Simulation summary

According to r2SCAN molecular dynamics, the recoil ejection of Al from the surface of fluorinated α-Al2O3(0001), with 15.3 bridging F per nm² (kick along the outward normal to the Al atom, which has 6 Al-O bonds to the surface and lies 2.89 Å below the highest atom, 1.37 nm² cell at 0 K) (remark: not checked against measurements; it probably has to squeeze past another atom) has a threshold recoil energy (at which the Al leaves as AlF3) of 16.5 eV.

At the r2SCAN molecular dynamics level, the recoil ejection of H from the surface of amorphous HfO₂ bearing 6.7 surface OH per nm² (topmost H, bonded to 1 surface O atom, initial velocity along the outward normal, 1.19 nm² supercell, T = 0 K) (remark: not checked against measurements; a weaker kick sends it skimming sideways, and might free it in the end; a learned potential made the glass) shows a threshold recoil energy of 6.02 eV and a ratio of the threshold recoil energy to the frozen-atom removal energy of 1.18.

At the r2SCAN molecular dynamics level, the recoil ejection of AlF from the surface of clean Al(110) + 1.1 F/nm² (surface-normal impulse toward the vacuum on all of AlF, linked to the slab by 7 Al–Al bonds, its Al located 1.68 Å below the uppermost atom, 0.90 nm² cell at 0 K) (remark: this method missed its lab check on differences between elements' cohesive energies; the threshold for a recoil of one of its atoms alone could be quite different) shows a threshold recoil energy of 2.49 eV and a ratio of the threshold recoil energy to the frozen-atom removal energy of 1.09.

According to r2SCAN molecular dynamics, the recoil ejection of GeF from the surface of initially bare Ge(100), with buckled dimers (p(2×2)), then modified (added HF: 3.1 per nm²) (kick along the outward normal to the group GeF as a whole, which has 3 Ge-Ge bonds to the surface and whose Ge lies 1.66 Å below the highest atom, 1.28 nm² cell at 0 K) (remark: this method missed its lab check on differences between elements' cohesive energies; a weaker kick sends it skimming sideways, and might free it in the end; the threshold for a recoil of one of its atoms alone could be quite different) has a threshold recoil energy of 6.59 eV and a ratio of the threshold recoil energy to the frozen-atom removal energy of 1.30.